First-principles data

- ZrRuIrAl in F-43m, cubic: DFT (r2SCAN) stiffness matrix element C$_{11}$ 390 GPa, stiffness matrix element C$_{12}$ 136 GPa, stiffness matrix element C$_{44}$ 115 GPa
- TaCoRu$_2$ in P4/mmm, tetragonal: DFT (r2SCAN) average QTAIM charge of Ta 1.38 e, average QTAIM charge of Co -0.15 e, average QTAIM charge of Ru -0.61 e
- ErPdAl in Pnma, orthorhombic: DFT (r2SCAN) (remark: metallic, and in good metals electrons carry most of the heat) Wiedemann–Franz estimate of κ$_e$ at room temperature 27 W/m-K, bulk-to-shear modulus ratio 2.97, longitudinal wave velocity 4.27 km/s, shear wave velocity 2.06 km/s, mean sound velocity v$_m$ 2.31 km/s, T$_D$ 257 K, κ$_{min}$ 0.65 W/m-K
- Sr$_3$GeP$_4$ in Pnma, orthorhombic: r2SCAN+rVV10 minimum Ge–P interatomic distance 2.26 Å, nearest-neighbour spacing d(P–P) 2.26 Å, minimum Sr–P interatomic distance 2.95 Å
- Ca$_2$Au$_4$Zn$_3$Ge in P-4m2, tetragonal: DFT (r2SCAN) interband contribution to ε$_2$ at 0.5 eV 91, interband contribution to ε$_2$ at 0.75 eV 55, interband contribution to ε$_2$ at 1 eV 51, interband contribution to ε$_2$ at 1.25 eV 41, interband contribution to ε$_2$ at 1.5 eV 35, interband contribution to ε$_2$ at 2 eV 17
- ordered Mg$_{0.75}$Zn$_{0.25}$Pd in I4/mmm, tetragonal: DFT (r2SCAN) partial DOS of Pd 4d states at E$_F$ per eV and Pd atom 0.16, partial DOS of Zn 3d states at E$_F$ per eV and Zn atom 0.006
- Ca2NiFeO6 in C2/m: r2SCAN+U cell volume per atom 10.4 Å^3/atom
- LiGeTaO$_5$ in P2$_1$/c, monoclinic: hybrid DFT (HSE06) calculated band-gap energy 5.56 eV
- Ba2Cu2RhF12 in P-1: DFT (r2SCAN) net magnetization 0.00 μB/atom
- LiTlHfF$_6$ in P-31c, trigonal: r2SCAN shifted to the HSE06 gap photon energy at which the direct absorption coefficient reaches 1 μm⁻¹ 6.86 eV, calculated blueshift of the absorption onset from the bandgap 0.15 eV, photon energy at which the direct absorption coefficient reaches 10 μm⁻¹ 6.91 eV, α$_{direct}$ at λ = 589 nm 0.00 per μm, ideal PCE at 0.5 μm absorber thickness (direct transitions only) 0.0 %
- SrSn$_2$Ge$_2$ in P-3m1, trigonal: DFT (r2SCAN) electric field gradient (EFG) V$_{zz}$ at strontium nuclei 0.44 ×10²¹ V/m², η$_Q$(Sr) 0.00, unsigned quadrupole coupling constant (QCC) of Sr 3.27 MHz, highest nuclear quadrupole resonance frequency of strontium 0.545 MHz, electric field gradient (EFG) V$_{zz}$ at tin nuclei -4.81 ×10²¹ V/m², η$_Q$(Sn) 0.00
- Cs$_2$RbPtO$_2$ in Pnnm, orthorhombic: r2SCAN+rVV10 shifted to the HSE06 gap refractive index along the a axis at 589 nm 1.86, refractive index along the b axis at 589 nm 1.93, refractive index at 589 nm for light polarized along c 1.89